Computed values

## Ba3TeSe2 (Immm, orthorhombic)
r²SCAN+rVV10 shifted to the HSE06 gap results
refractive index at long wavelengths: 2.24
electronic permittivity: 5.03
refractive index at 589 nm: 2.40
birefringence at long wavelengths: 0.004
birefringence at 589 nm: 0.007
onset of direct absorption at 1 per μm: 2.78 eV

## ZnMnGeO4 (Pnma, orthorhombic)
r²SCAN+U shifted to the HSE06 gap results
refractive index at long wavelengths: 1.87
electronic permittivity: 3.51
refractive index at 589 nm: 1.91
birefringence at long wavelengths: 0.064
birefringence at 589 nm: 0.066
Abbe number: 30

## K2PdH4 (I4/mmm, tetragonal)
r²SCAN shifted to the HSE06 gap results
refractive index at long wavelengths: 1.72
electronic permittivity: 2.95
refractive index at 589 nm: 1.77
birefringence at long wavelengths: 0.053
birefringence at 589 nm: 0.043
Abbe number: 17

## Sr2Cu2HfSe5 (C2/m, monoclinic)
r²SCAN shifted to the HSE06 gap results
refractive index at long wavelengths: 2.82
electronic permittivity: 7.96
refractive index at 589 nm: 3.08
birefringence at long wavelengths: 0.265
birefringence at 589 nm: 0.525
onset of direct absorption at 1 per μm: 1.06 eV

## Cs2KCrBr6 (Fm-3m, cubic)
r²SCAN+U+rVV10 shifted to the HSE06 gap results
refractive index at long wavelengths: 1.81
electronic permittivity: 3.28
refractive index at 589 nm: 1.87
Abbe number: 18
onset of direct absorption at 1 per μm: 3.45 eV
theoretical onset above band gap: 0.25 eV

## TlMnF4·H2O (C2/c)
r²SCAN+U shifted to the HSE06 gap results
refractive index at long wavelengths: 1.65
electronic permittivity: 2.74
refractive index at 589 nm: 1.68
birefringence at long wavelengths: 0.058
birefringence at 589 nm: 0.061
Abbe number: 40

## AgGeF5 (C2/c)
r²SCAN shifted to the HSE06 gap results
refractive index at long wavelengths: 1.50
electronic permittivity: 2.24
refractive index at 589 nm: 1.51
birefringence at long wavelengths: 0.020
birefringence at 589 nm: 0.023
Abbe number: 60

## SrCrTeO6 (P312, trigonal)
r²SCAN shifted to the HSE06 gap results
refractive index at long wavelengths: 1.93
electronic permittivity: 3.71
refractive index at 589 nm: 1.98
birefringence at long wavelengths: 0.122
birefringence at 589 nm: 0.144
Abbe number: 20

## La8Ga2Ti2O19 (Pm, monoclinic)
r²SCAN shifted to the HSE06 gap results
refractive index at long wavelengths: 1.96
electronic permittivity: 3.86
refractive index at 589 nm: 2.01
birefringence at long wavelengths: 0.013
birefringence at 589 nm: 0.016
Abbe number: 33

## Cs2Ag2ThS4 (C2/m, monoclinic)
r²SCAN+rVV10 shifted to the HSE06 gap results
refractive index at long wavelengths: 2.30
electronic permittivity: 5.27
refractive index at 589 nm: 2.43
birefringence at long wavelengths: 0.129
birefringence at 589 nm: 0.176
onset of direct absorption at 1 per μm: 2.87 eV

## MgSb2Se4 (Cmc21)
r²SCAN+rVV10 shifted to the HSE06 gap results
refractive index at long wavelengths: 3.22
electronic permittivity: 10.3
refractive index at 589 nm: 4.03
birefringence at long wavelengths: 0.331
birefringence at 589 nm: 0.728
onset of direct absorption at 1 per μm: 1.77 eV

## CdCoCl4 (C2/m, monoclinic)
r²SCAN+U+rVV10 shifted to the HSE06 gap results
refractive index at long wavelengths: 1.86
electronic permittivity: 3.44
refractive index at 589 nm: 1.89
birefringence at long wavelengths: 0.061
birefringence at 589 nm: 0.066
Abbe number: 37